Ir2Cu3 [C2/m] was studied in HSE06, where its density of electronic states g(E) within roughly 0.4 eV on either side of the Fermi level equals 0.479 states/eV per atom and its largest normal-mode wavenumber at the simulation cell's Brillouin-zone center equals 236.9 cm-1.
Within GGA-PBEsol, ordered CeMnSi₀.₂₅Ge₀.₇₅ [I4mm] (at 5 gigapascals) is found to have a density of electronic states g(E) within roughly 0.4 eV on either side of the Fermi level of 1.900 states/eV per atom.
Within r²SCAN, ordered V₂Se₀.₇₅S₀.₂₅ [I4mm] is found to have a density of electronic states g(E) within roughly 0.4 eV on either side of the Fermi level of 0.730 states/eV per atom.
Within PBEsol+SOC, Mo₂CrLi₃O₆ [C2/m] (remark: not the ground state) is found to have a density of electronic states g(E) within roughly 0.4 eV on either side of the Fermi level of 0.223 states/eV per atom, a largest atomic spin magnetic moment of 2.123 μB and a magnitude of the largest atomic orbital magnetic moment of 0.026 μB.
RhCo₃O₈ [R-3m] was studied in r²SCAN (remark: doubtful), where its density of electronic states g(E) within roughly 0.4 eV on either side of the Fermi level equals 0.650 states/eV per atom, its spin polarization near EF equals -28.30 % and its largest atomic spin magnetic moment equals 0.712 μB.
YZr4O9 [P1] was studied in r²SCAN+D3(BJ), where its density of electronic states g(E) within roughly 0.4 eV on either side of the Fermi level equals 0.301 states/eV per atom.
Within optB86b-vdW+SOC, Cu₃CrTe₂Se₂ [Cmm2] is found to have a density of electronic states g(E) within roughly 0.4 eV on either side of the Fermi level of 0.389 states/eV per atom, a largest atomic spin magnetic moment of 1.498 μB and a magnitude of the largest atomic orbital magnetic moment of 0.006 μB.
Pt₁₀RhIr [I4/mmm] (+1.5% equibiaxial strain in (001)) was studied in optB86b-vdW, where its density of electronic states g(E) within roughly 0.4 eV on either side of the Fermi level equals 1.510 states/eV per atom.